Computed values

Task: estimate the HSE06 on r2SCAN geometries result for InSb (F-43m) with S replacing 3.12% of the Sb atoms (4.5×10²⁰ cm⁻³) (periodically repeated neutral impurity, at the pure host's r2SCAN+rVV10 lattice constants, SOC not included) (remark: not checked against measurements).
Answer: number of conduction electrons per impurity atom 1 and theoretical EC − EV of the undoped host 0.317 eV

Task: estimate the rev-vdW-DF2 result for N2H4* + Cl* → NH2NH* + HCl* over Ir(111) at an Cl precoverage of 7.8 per nm² (in-plane cell area 1.03 nm²) (remark: this method missed its lab check on clean surfaces' barriers; the barrier may be too high, as the path starts above the reactants' lowest state; the layer rearranges into a higher form than its reference, and a lower one may exist; the search may have missed a lower arrangement of the layer; it binds differently on the clean surface).
Answer: transition-state destabilization relative to the clean surface, both energies referenced to the gas (positive = less stable) 0.33 eV

Q: What does rev-vdW-DF2//r2SCAN+rVV10 give for the etch step *Ta + *Cl → TaCl(g) (the Ta is an adatom, and takes Cl from the terrace) on Ta(110) with 0.8×10¹⁴ Cl/cm² on its terrace (surface area of 1.23 nm² per cell) (remark: not checked against measurements; a higher saddle may lie on the way)?
A: The reverse barrier from the adsorbed products is 0.24 eV.

Task: estimate the r2SCAN result for a self-supporting film (orientation (11-20), thickness 3.01 nm) of Os [#194] (22-atomic-layer-thick film) (remark: magnetic here, unlike the bulk, perhaps spuriously; functionals differ widely on its moments).
Answer: density of states at the Fermi level 0.701 states/(eV atom)

Task: estimate the r2SCAN result for an O atom (bonded to 1 Ga and 2 Zn; 3.22 Å from the defect) at an O vacancy (charge +2; the missing O was bonded to 2 Ga and 1 Zn; nearest metals Zn at 1.5 Å, Ga at 2.1 Å, Ga at 2.9 Å, Zn at 3.1 Å and Ga at 3.3 Å) in amorphous Ga-Zn oxide (Ga:Zn = 1:1) (remark: such values missed their lab check; a learned potential made the glass; includes a lasting rearrangement of the glass).
Answer: ¹⁷O QCC (C_Q) 4.87 MHz and EFG asymmetry parameter η 0.60

Q: What does r2SCAN give for a Zn atom (with a share of the trapped electrons; neighbours O at 2.01, 2.04 and 2.08 Å; nearest metal Zn at 2.66 Å; 1.73 Å from the defect) at an O vacancy (charge 0; the missing O was bonded to 1 Ga and 3 Zn; nearest metals Zn at 1.7 Å, Zn at 1.7 Å, Zn at 1.9 Å, Ga at 2.1 Å and Ga at 3.3 Å) in In-Ga-Zn oxide (amorphous, 1:3:6 metal atomic ratio) (remark: a learned potential made the glass)?
A: The excess s-electron population in the atomic sphere over that of the same atom in the absence of the defect is 0.07.

Task: estimate the rev-vdW-DF2 result for an ordered monolayer of the alkene C8H3F5 (Si-H* + R-CH=CH2 → Si-CH2CH2R*, R = pentafluorophenyl) on (111) face of Si with one Si–H bond per top-layer atom (remark: this kind of calculation missed its lab check).
Answer: surface coverage that minimizes the energy per molecule (out of 2.61, 3.13 and 3.91) 3.91 molecules/nm²

Q: What does r2SCAN+rVV10 on rescaled rev-vdW-DF2 geometries give for Pd in place of one Si atom 0.4 Å below the Si-terminated NbSi2(10-12) surface (remark: the same calculation in rev-vdW-DF2 missed its lab check on pure metals)?
A: The substitution energy of Pd for Si relative to bulk Pd and bulk Si is 0.70 eV and the impurity segregation energy, E(this site) − E(same site type 4.1 Å deep) is -0.87 eV.

Q: What does r2SCAN with HSE06 band edges + a polaron self-interaction correction give for Ca on Ge's site in rutile GeO2 [P42/mnm] (remark: the host's gap may be too narrow)?
A: The double acceptor level (-/2-) above Ev is 1.35 eV and the double acceptor level (-/2-) below Ec is 2.40 eV.

Q: What does RPBE//rev-vdW-DF2 give for *CH3OH + *Br → *CH3O + *HBr on W(110) (remark: not checked against measurements)?
A: The energy change of the surface reaction, each species adsorbed on its own is 1.12 eV.

Q: What does HSE06 give for Ir on Ga's site in wurtzite GaN [P63mc] (charge 0, spin 1, about Cs symmetry, nucleus: Ga with 4 N at 1.93 to 1.96 Å, 3.2 Å from the atom with the most spin)?
A: The CQ(⁶⁹Ga) is 3.78 MHz, the EFG asymmetry parameter η is 0.21, the ∫(ρ↑ − ρ↓) dV over the atom's Voronoi cell is 0.003 electrons, the Ns↑ − Ns↓ in the atom's PAW sphere is -0.001 electrons, the net p-electron spin within the atom's projector augmented-wave sphere is -0.001 electrons and the atomic d spin population ρd (PAW sphere) is 0.003 electrons.

Task: estimate the rev-vdW-DF2 result for decomposition of adsorbed Rh(CH2CHCH2)(CO) to adsorbed Rh(CH2CHCH2) and adsorbed CO on the Rh(100) surface (remark: this method missed its lab check).
Answer: activation energy (Ea) relative to the adsorbed reactant state 0.23 eV

Task: estimate the DD-PBE0 + transition-state theory with r2SCAN prefactors result for an O vacancy with one H inside, in amorphous InYO (cation ratio In:Y = 5:1) (site mean) (remark: a learned potential made the glass; not checked against measurements; in r2SCAN it would probably ionise first at some sites).
Answer: log10 of the rate in Hz at 100 °C for the lowest-barrier hop that takes H off a metal and into a hydroxyl, charge +1 -1.6, log10 of the rate in Hz at 250 °C for the lowest-barrier hop that takes H off a metal and into a hydroxyl, charge +1 2.6 and log10 of the rate in Hz at 400 °C for the lowest-barrier hop that takes H off a metal and into a hydroxyl, charge +1 5.0

Task: estimate the TASK result for interstitial Ge near the interface of HfO2/SiO2 on Si0.75Ge0.25(001) strained to Si (7.0 Å into the Si0.75Ge0.25 from interface 4, the lower (001) face of Si0.75Ge0.25 against SiO2, bonded to 2 Ge + 4 Si at charge +2, bonded to 3 Si at charge -2) (remark: one site in one model; not converged with the cell's size; the same calculation in HSE06 missed its lab check).
Answer: U_eff = E(q+1) + E(q−1) − 2E(q) at q = -1 0.28 eV

Q: What does LDA on r2SCAN+rVV10 geometries give for a shorted capacitor of wurtzite ZnO (0001) between C-ended TaC(111) electrodes (8 cation planes thick, rock-salt TaC strained to fit the film, abrupt single-domain model) (remark: the same calculation in HSE06 missed its lab check; carriers spilled into the film in r2SCAN+rVV10, so barriers and fields reflect a pinned band edge, not the interface)?
A: The electron Schottky barrier height with polarization pointing away from the interface is -1.20 eV, the n-type Schottky barrier with polarisation pointing towards the interface is 0.26 eV, the hole injection barrier at the electrode from which the polarization points away is 1.94 eV and the Schottky barrier for holes ΦBp (P toward the contact) is 0.49 eV.

Q: What does r2SCAN give for gold replacing aluminum in ordered In0.25Al0.75P [#215] (ordered phase of the alloy) (remark: this charge state isn't settled)?
A: The Q_Bader(Au), q = 0 is -0.12 e.

Task: estimate the r2SCAN on r2SCAN+rVV10 geometries result for a surface Ti atom (bonded to 8 Si, and to O of the adsorbate; 0.1 Å above the adsorbate-free surface's top heavy atom) beside reacted SiMe3(OMe) (split into C3H9Si (on Si and Ti) and CH3O (on Ti)) on clean (001) face of TiSi2 in the C54 structure (at a coverage of 0.64/nm²) (remark: the thin slab distorts; the surface is metastable, as it has a lower form; other products may be lower).
Answer: net Bader charge of the titanium atom in the ground state 1.48 e and net Bader charge of the core-ionized titanium atom, core-hole charge included 1.07 e

Q: What does HSE06 on r2SCAN geometries give for the 24 Ga atoms in In-Ga-Zn oxide (amorphous, 3:2:1 metal atomic ratio) (non-defective cell, melt-quench realization 3) (remark: such values missed their lab check; a learned potential made the glass)?
A: The overall mean magnitude of the ⁷¹Ga NMR quadrupolar coupling C_Q is 17.0 MHz, the ⁷¹Ga QCC C_Q (mean magnitude over the 14 atoms with oxygen coordination number 4) is 17.7 MHz and the ⁷¹Ga QCC C_Q (mean magnitude over the 10 atoms with oxygen coordination number 5) is 16.1 MHz.

Q: What does r2SCAN molecular dynamics give for one impact of a neutral 15 eV Ar atom on monolayer WSe2 (along the surface normal, projectile path 0.51 Å from Se at the top and 1.48 Å from W 1.7 Å down from the top, 0 K slab, depths from the highest atom of the host, negative above it) (remark: one trajectory, not a mean)?
A: The ΔE_pot at 56.8 fs is 8.34 eV, the ΔE_pot at 71.9 fs is 4.84 eV, the ΔE_pot at 86.4 fs is 3.92 eV, the ΔE_pot at 100.4 fs is 5.27 eV, the ΔE_pot at 114.4 fs is 6.89 eV and the ΔE_pot at 155.1 fs is 7.45 eV.

Task: estimate the r2SCAN result for an O atom (bonded to 5 Zn; to 4 Zn without the defect; 3.28 Å from the defect) at interstitial H (charge -1; as a hydroxyl; nearest metals Zn at 2.4 Å, Zn at 2.4 Å, Zn at 2.7 Å, Zn at 2.7 Å and Zn at 3.0 Å) in In-Zn-O in the amorphous phase (In:Zn at. ratio 1:5) (remark: such values missed their lab check; a learned potential made the glass; it may ionize in a larger cell; metals trap two of the electrons, and in HSE06 such forms are almost never as stable as charge +1; includes a lasting rearrangement of the glass).
Answer: ¹⁷O QCC (C_Q) -2.04 MHz and EFG asymmetry parameter η 0.79

Task: estimate the rev-vdW-DF2 result for the bond-breaking step SiH4* → SiH3* + H* on silicon-precovered molybdenum (321), 5.4 Si nm⁻² (in-plane cell area 1.11 nm²) (remark: this method missed its lab check on clean surfaces' barriers; the clean surface's value is doubtful).
Answer: transition-state destabilization relative to the clean surface, both energies referenced to the gas (positive = less stable) 0.59 eV

Q: What does ωB97M-V/SMD//B3LYP-D4 with 12 explicit outer waters give for the aqueous equilibrium [Cu(C5H7O2)(H2O)4]⁺ + C5H7O2⁻ ⇌ [Cu(C5H7O2)2(H2O)] + 3 H2O (ligand, in any protonation state: acetylacetonate) (remark: this method missed its lab check; the method's mean absolute error on like measurements is 2.5 log units)?
A: The log10 of the association constant at 25 °C is 9.4 and the ΔG° of reaction at 25 °C is -53.7 kJ/mol.

Q: What does LDA give for a bilayer of ZrSSe (Se-Zr-S from the bottom) on ZrSe2 in AbC AcB stacking (sites lettered from the bottom, anions in capitals, strained to a common lattice) (remark: not checked against measurements; rough, as the gap is nearly or fully closed)?
A: The VBM energy with the top-side vacuum level set to zero is -5.428 eV and the conduction-band minimum (CBM) measured from the upper-surface vacuum level is -5.357 eV.

Q: What does rev-vdW-DF2 give for an ordered monolayer of the amine C8H19N (R-NH2 → RNH2*, R = octyl) on uncoated RuAl(110) substrate (3.19 molecules/nm², 2 per cell) (remark: not checked against measurements; r2SCAN+rVV10's magnetism here may be an artefact)?
A: The ΔE_rxn per molecule (vs uncoated surface + gas, negative if favourable) is -1.71 eV, the area-normalized reaction energy with respect to the uncoated substrate and the vapor (negative values favorable) is -5.5 eV/nm² and the surface work function prior to functionalisation is 4.96 eV.

Task: estimate the optB88-vdW//rev-vdW-DF2 result for the bimolecular surface reaction of Al(CH3)3 and RuF5 adsorbates to Al(CH3)3F and RuF4 adsorbates on the (0001) face of ruthenium (remark: the same calculation in rev-vdW-DF2 missed its lab check; a lower path, on which other bonds change too, may exist; the barrier may be far too high, as the top wasn't joined to the reactant; no saddle, as the path falls straight to the products; further bonds break past the saddle).
Answer: maximum energy along the proposed reaction path, relative to the separately adsorbed reactants 0.35 eV

Q: What does HSE06 give for the complex formed by tantalum replacing hafnium and barium replacing hafnium in monoclinic HfO2 (total magnetic moment 1 μB for q = -2 and 2 μB for q = -3) (remark: the spin is unsure; the pair isn't bound at some charges)?
A: The mass-weighted displacement ΔQ between charge states -2 and -3 is 1.82 amu^½ Å and the maximum atomic displacement between charge states -2 and -3 is 0.09 Å.

Task: estimate the r2SCAN result for an O atom (bonded to 1 In and 2 Ga; 2.38 Å from the defect) at interstitial H (charge -1; as H on metal; nearest metals Ga at 1.8 Å, In at 1.9 Å, In at 3.0 Å, In at 3.6 Å and In at 3.7 Å) in In-Ga-O in the amorphous phase (In:Ga at. ratio 1:1) (remark: not checked against measurements; a learned potential made the glass; usually not the lowest form at this charge; includes a lasting rearrangement of the glass; without the cell's charged background, about 0.2 eV higher per unit of positive charge; with the core hole its sign may differ).
Answer: initial-state O 1s binding energy relative to the average for oxygen in the defect-free film 0.06 eV and ΔEB(O 1s, initial state) with respect to the same site in the defect-free cell -0.06 eV

Task: estimate the RPBE//r2SCAN+rVV10 result for the etch step *Ti + *OH + HBr(g) → *Ti-Br + H2O(g) (HBr turning OH into H2O, with its Br going to Ti; once the site has reacted with 1 HBr) on TiO2 termination of the clean tetragonal SrTiO3(001) surface (surface area of 1.21 nm² per cell) (remark: not checked against measurements; a barrierless path may exist; a higher saddle may lie on the way; the reference surface relaxed to a lower form).
Answer: effective activation energy Ea,eff (largest uphill climb from any state to a later one, desorption included) 0.49 eV

Q: What does r2SCAN+rVV10 give for the etch step (*O)3SiF + HCl(g) + NH3(g) → (*O)2SiClF + *OH + NH3(g) (HCl breaking the Si-O back bond, with NH3 as the proton's relay) on single-silanol-terminated (101) surface of α-cristobalite SiO2 with a hydroxyl density of 4.9 nm⁻² (simulation cell of 1.63 nm²) (remark: not checked against measurements)?
A: The reaction energy from separated reactants to separated products is 0.67 eV and the reaction energy from separated reactants to separated products at the most favorable site found is 0.08 eV.

Task: estimate the LDA on PBEsol geometries result for randomly placed B atoms on N sites in TiN [Fm-3m] (12.0 per 100 lattice sites, or 24% of the N sites).
Answer: density of states at the Fermi level 0.36 states/(eV atom)

Task: estimate the r2SCAN on r2SCAN+rVV10 geometries result for 2H-MoS2 (P63/mmc) doped on the S site to Cl/(Cl + S) = 6.25% (2.3×10²¹ cm⁻³) (3D bulk layered phase, charge-neutral ordered dopants, undoped r2SCAN+rVV10 cell, 3m dopant site, no spin-orbit) (remark: not checked against measurements; another form is close in energy, and other methods may prefer it; its carriers are neither clearly free nor bound).
Answer: mag. moment/dopant 0.64 μ_B, spin magnetic moment at the Cl site 0.04 μ_B and magnetic moment on the nearest neighbors of Cl 0.63 μ_B

Task: estimate the TASK result for V_O near the interfaces of a HfO2/SiO2 bilayer on Si(110) (site bound to 2 Si in amorphous SiO2, 1.9 Å from interface 1, where SiO2 meets the upper (110) face of silicon) (remark: one site in one model; one charge is only metastable; the defect moves or rebonds away from this site; not converged with the cell's size; the same calculation in HSE06 missed its lab check).
Answer: trap energy ET − EV for the +2/0 transition, referenced to the Si valence band -0.68 eV